DFT results

- a free-standing (101) film of 6 cation layers cut from tetragonal (P42/nmc) HfO2, indexed on a 3.6 × 3.6 × 5.2 Å cell, bare, doped with 1 N for O and 1 F for O per 45 Å² cell, dopants in the outermost cation layer: r2SCAN on r2SCAN+rVV10 geometries (remark: not checked against measurements; the doped film is only metastable) solution energy (taking up HF and NH3 and giving off H2O) 1.097 eV per N, dopant-induced shift in the vacuum-level step ΔE_vac (dopant side minus far side) -0.31 eV
- slab model of the monoclinic Hf0.5Zr0.5O2 (-111) surface (P21/c, free-standing, 6 cation layers), Hf and Zr in alternate planes, bare, doped with 2 N for O and 1 O vacancy per 44 Å² cell, dopants in the outermost cation layer: r2SCAN+rVV10 (remark: not checked against measurements) energy to dissolve nitrogen, consuming NH3 and producing H2O 2.800 eV per N, dopant-induced shift in the vacuum-level step ΔE_vac (dopant side minus far side) -0.91 eV
- a free-standing (100) film of 6 cation layers cut from polar orthorhombic (Pca21) ZrO2, polar axis c, 1×2 cell, bare, doped with 2 N for O and 1 O vacancy per 51 Å² cell, dopants in the middle layers: r2SCAN+rVV10 (remark: not checked against measurements; the doped film is only metastable) energy to dissolve nitrogen, consuming NH3 and producing H2O 3.333 eV per N, magnitude of the dopant-induced change in the vacuum potential step across the slab 0.15 eV